r2SCAN predicts that Sr4RhAg2 (space group C2/m, monoclinic) has a width of hyperbolic range of 0.00 eV and a mean interband ε2 from 800 to 2500 nm of 27.
r2SCAN gives LiMg2RuH7 (space group P63/mmc, hexagonal) a gap slope with pressure of 15.0 meV/GPa, a theoretical gap slope with log volume of -0.87 eV, a theoretical least direct gap slope with log volume of -0.87 eV and a hydrostatic bulk modulus of 58.1 GPa.
r2SCAN gives Bi2PdO4 (space group I4cm, tetragonal) a daylight through a 10 nm film of 70 %, a width of hyperbolic range of 0.06 eV and a mean interband ε2 from 800 to 2500 nm of 1.1.
r2SCAN predicts that LiPd6Si4 (space group P-6m2, hexagonal) has an interband ε2 (0.5 eV) of 56, an interband ε2 (0.75 eV) of 40, an interband ε2 (1 eV) of 48, an interband ε2 (1.25 eV) of 33, an interband ε2 (1.5 eV) of 20 and an interband ε2 (2 eV) of 15.
r2SCAN+U gives Mn2VSbO6 (space group P21/c, monoclinic) an electrons per atom (filled shells, Sb 5p) of 1.1, a band centre from the valence band top (filled shells, Sb 5p) of -6.36 eV, an electrons per atom (filled shells, O 2p) of 5.1 and a band centre from the valence band top (filled shells, O 2p) of -4.09 eV.
r2SCAN gives HP-KB3O5 (space group C2/c) a shear modulus of 51.7 GPa, a Young's modulus of 122 GPa, a Poisson ratio of 0.18, a density of 2.71 g/cm³, a hydrostatic bulk modulus of 47.6 GPa and a universal anisotropy index of 3.7.
r2SCAN shifted to the HSE06 gap gives Rb2Eu(CO3)2 (space group R-3m, rhombohedral) an onset of direct absorption at 1 per μm of 3.10 eV, a theoretical onset above band gap of 0.34 eV, an onset of direct absorption at 10 per μm of 4.06 eV, a direct absorption at 589 nm of 0.00 per μm and an efficiency of an ideal solar cell 0.5 μm thick by direct absorption of 3.5 %.
r2SCAN gives HfCoGe (space group Pnma, orthorhombic) a nearest neighbours (Co–Ge) of 2.37 Å and a nearest neighbours (Hf–Co) of 2.75 Å.
r2SCAN predicts that Y3CSb (space group P4/mbm, tetragonal) has an elastic constant (C11) of 159 GPa, an elastic constant (C12) of 55.0 GPa, an elastic constant (C13) of 48.1 GPa, an elastic constant (C33) of 149 GPa, an elastic constant (C44) of 51.9 GPa and an elastic constant (C66) of 56.5 GPa.
r2SCAN gives La8Ge5As (space group I-4) a shear modulus of 28.4 GPa, a Young's modulus of 72.5 GPa, a Poisson ratio of 0.28, a density of 6.26 g/cm³, a hydrostatic bulk modulus of 54.0 GPa and a universal anisotropy index of 0.09.
HSE06 predicts that MgPt3O8 (space group R-3m, rhombohedral) has a theoretical band gap with spin-orbit coupling of 0.08 eV.
r2SCAN predicts that Sc2Hf2Zr (space group Cmcm, orthorhombic) has a states at the Fermi level of 1.36 per eV per atom.
r2SCAN predicts that K2Ta3WO12 (space group R-3m, rhombohedral) has a plasma frequency of 1.07 eV, a rms Fermi velocity of 1.33 ×10⁵ m/s, a resistivity times mean free path of 62.5 ×10⁻¹⁶ Ω m², a lowest plasma frequency of 0.67 eV, a highest plasma frequency of 1.22 eV and a resistivity times mean free path along best axis of 49.3 ×10⁻¹⁶ Ω m².
r2SCAN predicts that ScPd5Al (space group P4/mmm, tetragonal) has a theoretical band gap of 0.00 eV.
r2SCAN predicts that Mg8CoAg2 (space group Immm, orthorhombic) has a mean Bader basin volume (Mg) of 8.4 Å³, a mean Bader basin volume (Co) of 51.7 Å³ and a mean Bader basin volume (Ag) of 47.5 Å³.
r2SCAN+U gives LaFeWO6 (space group Pc, monoclinic) a magnetic moment of 0.00 μB per atom.
r2SCAN+rVV10 gives C6H4Cl2O2 (space group P21/c, monoclinic) an electron effective mass of 3.90 electron masses.
HSE06 gives Ca2FeSbO6 (space group I4/m) a sizes of the largest moments within atomic spheres (Fe) of 4.04 μB.
r2SCAN predicts that ScNi2Zn10 (space group Cmcm, orthorhombic) has a states at the Fermi level per eV per atom of its element (Sc 3d) of 1.30, a states at the Fermi level per eV per atom of its element (Ni 3d) of 0.53 and a states at the Fermi level per eV per atom of its element (Zn 3d) of 0.010.
r2SCAN gives HfGeO4 (space group I41/amd, tetragonal) a shear modulus of 95.5 GPa, a Young's modulus of 251 GPa, a Poisson ratio of 0.31, a density of 7.52 g/cm³, a hydrostatic bulk modulus of 219 GPa and a universal anisotropy index of 1.1. As measured, HfGeO4 (I41/a) has a bulk modulus of 242 GPa.
r2SCAN predicts that LaZnSn (space group P-6m2) has a field gradient Vzz (La) of 2.89 ×10²¹ V/m², a field gradient's asymmetry (La) of 0.00, a quadrupole coupling size (La) of 14.4 MHz, a highest NQR line (La) of 3.08 MHz, a field gradient Vzz (Zn) of 1.46 ×10²¹ V/m² and a field gradient's asymmetry (Zn) of 0.00.
r2SCAN+rVV10 gives Ag4SnSe4 (space group Cmcm, orthorhombic) a formation energy of -0.18 eV per atom.
r2SCAN gives BiRuF6 (space group R-3, rhombohedral) a hole mass (in the ab plane) of 21 m_e and a hole mass (along c) of 49 m_e.
r2SCAN predicts that FePd3 (space group Pmmn) (remark: metallic, and in good metals electrons carry most of the heat) has a bulk over shear modulus of 3.76, a longitudinal sound speed of 4.81 km/s, a transverse sound speed of 2.13 km/s, a mean sound speed of 2.40 km/s, a Debye temperature of 294 K and a minimum lattice thermal conductivity of 0.85 W/(m K).
r2SCAN predicts that Fe4Pt5Zn (space group P4/mmm, tetragonal) has a theoretical band gap of 0.00 eV.
r2SCAN+U predicts that K2AgCuF6 (space group Fm-3m, cubic) has an electrons per atom (filled shells, K 3p) of 6.0, a band centre from the valence band top (filled shells, K 3p) of -12.00 eV, an electrons per atom (filled shells, Ag 4d) of 9.6, a band centre from the valence band top (filled shells, Ag 4d) of -1.74 eV, an electrons per atom (filled shells, Cu 3d) of 8.9 and a band centre from the valence band top (filled shells, Cu 3d) of -4.90 eV.
r2SCAN gives BaCu5Au7 (space group Imm2, orthorhombic) a mean interband ε2 from 800 to 2500 nm of 55.
r2SCAN gives SrRh3Si7 (space group R-3c) an electrons per atom (filled shells, Rh 4d) of 8.4, a band centre from the Fermi level (filled shells, Rh 4d) of -3.33 eV, an electrons per atom (filled shells, Si 3p) of 2.7 and a band centre from the Fermi level (filled shells, Si 3p) of -4.14 eV.
r2SCAN+rVV10 gives KNa2SbBr6 (space group R3) an electrons per atom (filled shells, K 3p) of 6.0, a band centre from the valence band top (filled shells, K 3p) of -12.32 eV, an electrons per atom (filled shells, Sb 5s) of 2.0, a band centre from the valence band top (filled shells, Sb 5s) of -7.31 eV, an electrons per atom (filled shells, Sb 5p) of 2.1 and an electrons per atom (filled shells, Br 4p) of 5.5.
r2SCAN+rVV10 predicts that C12H8INO2 (space group Fdd2) has a formation energy of 0.00 eV per atom.
r2SCAN predicts that Y2NiPt3Al4 (space group P-4m2, tetragonal) has a states at the Fermi level of 0.64 per eV per atom.
r2SCAN+rVV10 gives CsInBr3 (space group P-1, triclinic) a mean Bader charge (Cs) of 0.86 e, a mean Bader charge (In) of 1.04 e and a mean Bader charge (Br) of -0.63 e.